First-principles data

| Compound | Symmetry | System | Theory | Remark | Result |
|---|---|---|---|---|---|
| Ru(EtCp)2 adsorbed on α-cristobalite SiO2(101) with 2.4 OSiMe3 and 2.4 OH per nm² | - | coverage 0.61 per nm², intact | r2SCAN+rVV10 | one of several forms of this termination | surface deformation energy 0.09 eV; E_def(adsorbate) 0.06 eV; interaction energy (E_int) of the distorted fragments, adsorbate and surface -0.79 eV; non-local van der Waals contribution to the adsorption energy -0.52 eV |
| single aluminum atom on the ruthenium (0001) surface covered by a full monolayer of hydrogen at fcc hollow sites | - | - | r2SCAN+rVV10 | - | d_min(adatom–H) at the lowest-energy adsorption site 1.96 Å; adsorption height at the most stable site, measured from the clean surface's topmost atom 1.06 Å; Bader partial charge at the energetically preferred site 1.29 e; absolute Hirshfeld spin moment of the adatom at its most stable site 0.47 Bohr magnetons |
| N occupying the oxygen site in amorphous 2:1:2 In-Ga-Zn oxide | - | original O-site coordination: 1 Zn + 2 In at 1.98, 2.08 and 2.09 Å, respectively | DD-PBE0 | a learned potential made the glass; not checked against measurements, and a related check on crystals missed; one site in one model | O vacancy filling energy relative to ½N2 (q = 0 empty, q = -1 filled, EF at the CBM, negative if exothermic) 0.46 eV; O vacancy filling energy relative to ½N2 (q = +2 empty, q = -1 filled, EF at the CBM, negative if exothermic) -0.07 eV |
| the gas-phase dissociation MnI(CO)4 → Mn(CO)4 + I | - | - | ωB97M-V//ωB97X-D3(BJ) | not checked against measurements; a ground state's spin is unsure | D_0 2.87 eV |
| bare Ru(0001) vs. amorphous Si3N4 (4.3 nm⁻² NH2, 4.3 nm⁻² NH) | - | initial uptake of tetrakis(dimethylamido)titanium with no inhibitor, precursor partial pressure 10 Pa | transition-state theory on rev-vdW-DF2//r2SCAN+rVV10 (no better than guessing on published processes) | this method missed its lab check on sticking probabilities; first steps on ideal surfaces, not a film's selectivity; one patch of a glass that a learned potential made; the slab has a lower form; this approach missed its lab check on selectivity; uptake on Ru(0001) may be too high | log10 of the Ru(0001)/Si3N4 uptake rate ratio at 150 °C 4.9; log10 of the Ru(0001)/Si3N4 uptake rate ratio at 250 °C 5.5; log10 of the Ru(0001)/Si3N4 uptake rate ratio at 350 °C 5.9 |
| gaseous IrCl3(NH2)⁻ | - | triplet, anion of: amidotrichloroiridium | r2SCAN-D4//ωB97X-D3(BJ) | a ground state's spin is unsure | singlet–triplet electronic energy gap (ES − ET) 0.17 eV |
| a-InGaZnO (In:Ga:Zn = 1:1:2) | - | In atom (bonded to 5 O; 2.13 Å from the defect) at an O vacancy (charge +2; the missing O was bonded to 2 In and 2 Zn; nearest metals Zn at 2.1 Å, In at 2.1 Å, In at 2.5 Å, Zn at 2.7 Å and Zn at 3.3 Å) | LAK on r2SCAN geometries | such values missed their lab check, which had only other elements; a learned potential made the glass | C_Q(¹¹⁵In) -228 MHz |
| the gas-phase silylation GeH4 + Si2H6 → GeH3SiH3 + SiH4 | - | - | ωB97X-D3(BJ) | - | ΔS_rxn at 298 K and 1 bar 5.3 J/(mol K); zero-point energy difference (products minus reactants) 0.6 kJ/mol |
| gaseous Mo(SiMe3)F5 | - | name: pentafluoro(trimethylsilyl)molybdenum | PBE0-D3(BJ)//ωB97X-D3(BJ) | not checked against measurements; the neutral has a lower form | vertical IP 9.50 eV; adiabatic ionisation energy to the rearranged cation 6.29 eV; EA_vert 2.35 eV |
| β-Si3N4 | P63/m | interstitial H next to interstitial O, net spin 1 μB at charge -2 and 0 μB at charge -3, in a metastable form at charge -3 | HISS | one charge is never the lowest (negative U); the pair isn't bound at some charges; this method missed its lab check | transition level ε(2−/3−) measured from the VBM 6.37 eV; transition level ε(2−/3−) measured down from the CBM 0.25 eV |
| SiGe (F-43m) at 6.25% P occupancy of the Si site (1.5×10²¹ P atoms per cm³) | - | ordered alloy phase, periodic dopants in the neutral charge state, undoped r2SCAN lattice vectors, spin-orbit effects omitted | r²SCAN | not checked against measurements | Fermi level position above the conduction band edge of the undoped host in the rigid-band approximation (RBA) at the same electron count 0.359 eV; rigid-band density of states at the Fermi level of the undoped host at the same electron concentration 6.9e+21 per eV per cm³ |
| clean cobalt (0001) surface | - | reaction CoCp2 → C10H9Co* + H* (by C-H scission; CoCp2 = bis(cyclopentadienyl)cobalt), A = 0.84 nm², P = 10 Pa | transition-state theory on rev-vdW-DF2//r2SCAN+rVV10 | this method missed its lab check on sticking probabilities; assumes that the H is carried off; crowded by its periodic images; the adsorbed molecule has a nearly broken bond; with estimated vibrations | log10 of the net rate per site in s⁻¹ at 150 °C, ignoring competing reactions 4.3; log10 of the net rate per site in s⁻¹ at 250 °C, ignoring competing reactions 4.2; log10 of the net rate per site in s⁻¹ at 350 °C, ignoring competing reactions 4.2; log10 of the net rate per site in s⁻¹ at 450 °C, ignoring competing reactions 4.2 |
| interstitial H in amorphous In2O3 | - | 180-atom sample no. 6 | HSE06 + transition-state theory with r2SCAN prefactors | a learned potential made the glass; the activation energy is too high, to judge by measurements | log₁₀ Dq (cm² s⁻¹), q = +1, at 100 °C -19.3; log₁₀ Dq (cm² s⁻¹), q = +1, at 200 °C -15.6; log₁₀ Dq (cm² s⁻¹), q = +1, at 300 °C -13.1; log₁₀ Dq (cm² s⁻¹), q = +1, at 400 °C -11.4 |
| Si0.5Ge0.5(100)-(2×1), with one H on each dimer atom, after adsorbing 0.8 HF per nm² | - | removal of one surface atom as SiHF(g), 1.23 nm² surface cell | rev-vdW-DF2//r2SCAN+rVV10 | not checked against measurements; a rebuilt layer, which a real surface needn't reach; an upper bound; one random arrangement of the alloy | E_removal (easiest site found, any ligands from the surface) 3.78 eV |
| Ru_6 cluster adsorbed on Ta(110) | - | not reacted with the substrate | RPBE | the same calculation in r2SCAN+rVV10 missed its lab check | energy of the heaped or upright form less the flat-lying form 2.81 eV |
| reaction OH* → H* + O* on Si-terminated tetragonal MoSi2(112) precovered with 14.5 O per nm² | - | surface cell area 1.24 nm² | r2SCAN+rVV10//rev-vdW-DF2 | the same calculation in rev-vdW-DF2 missed its lab check on clean surfaces' barriers; the layer has a lower arrangement that the search missed; the surface itself rearranges; counts from the reactant's rearranged layer; the top may be too high, as its layer is in a higher form than the reactant's; may include a further rebuilding of the surface | change in transition-state energy from the clean surface, with both energies relative to the gas -0.18 eV |
| short-circuited Ru(0001)/wurtzite AlN(0001)/Ru(0001) capacitor | - | 10 cation planes thick, hcp Ru strained to fit the film, abrupt single-domain model | PBEsol with a finer k-mesh on r2SCAN+rVV10 geometries | the same calculation in HSE06 missed its lab check; sensitive to the k-mesh | electron barrier height for polarization directed away from the interface 2.55 eV; electron injection barrier at the electrode to which the polarization points 2.69 eV; hole Schottky barrier height with polarization pointing away from the interface 1.67 eV; Φp (P pointing toward the interface) 1.54 eV |
| melt-quenched amorphous InGaZnO4 (quench rate 3 K/ps) | - | Ga atom (with a share of the trapped electrons; neighbours O at 1.86, 1.91 and 1.93 Å; nearest metal Zn at 2.54 Å; 1.45 Å from the defect) at an O vacancy (charge 0; the missing O was bonded to 1 In, 1 Ga and 2 Zn; nearest metals Ga at 1.5 Å, Zn at 1.5 Å, In at 2.2 Å, Zn at 2.5 Å and Zn at 3.6 Å) | r²SCAN | not checked against measurements; a learned potential made the glass; with the core hole its sign may differ | ΔEB(Ga 1s, initial state) with respect to the pristine-film Ga average 0.05 eV; Ga 1s binding energy shift without final-state effects, relative to the same atom in the absence of the defect 0.08 eV |
| reaction TaH2Cp2* → TaH2(Cp)* + (Cp)* on Si-terminated TaSi2(10-12) | - | - | harmonic transition-state theory on optB88-vdW//rev-vdW-DF2 | the same calculation in rev-vdW-DF2 missed its lab check on barriers; the barrier may be far too high, as the path may not begin at the reactant's lowest pose | log10(kf/s⁻¹) at 200 °C 0.7; log10(kf/s⁻¹) at 300 °C 2.9; log10(kf/s⁻¹) at 400 °C 4.4 |
| gas-phase dissociation Ir(OMe) → Ir + OCH3 | - | - | r2SCAN-D4//ωB97X-D3(BJ) | not checked against measurements | D_0 2.97 eV |
| gaseous CuI | - | name: copper monoiodide | ωB97M-V//ωB97X-D3(BJ) | - | I 5p AO contribution to the ionized MO (vertical ionization) 92 %; Cu 3d AO contribution to the ionized MO (vertical ionization) 7 %; root-mean-square radius of the orbital emptied on vertical ionisation 1.6 Å |
| CaMgSi2O6 (amorphous) | - | reaction Si-O + H2O → Si-OH + H-O of one molecule with one Si-O bond, at one 1.61 Å bond picked for a low transition state, with the attacked Si bonded to 4 O, and the leaving O to 1 Si and 3 Ca at angles of 94°, 105° and 136° to the bond, before the molecule comes | r2SCAN+rVV10 | a learned potential made the glass | QTAIM charge of the attacked Si center 3.20 e; atoms-in-molecules (AIM) net charge of the leaving oxygen -1.60 e |
| gas-phase dissociative electron attachment e⁻ + Me2C=CH2 → CH3C(CH)CH3⁻ + H | - | parent molecule: isobutene | B2GP-PLYP-D3(BJ)//ωB97X-D3(BJ) | not checked against measurements | 0 K thermochemical limit for the reaction 4.06 eV |
| a-InGaZnO (In:Ga:Zn = 2:1:1) | - | Ga atom (neighbours O at 1.83, 1.84, 1.89, 2.02 and 2.25 Å; nearest metal Zn at 2.96 Å), melt-quench model no. 6, without defects | HSE06 ΔSCF on r2SCAN geometries | not checked against measurements; a learned potential made the glass | Ga 2p core-level binding energy shift relative to the Ga average in the defect-free film -0.27 eV |